With r2SCAN, we obtain for LaY5W4Sb2O24 (#3) a calculated VBM–CBM gap of 2.08 eV.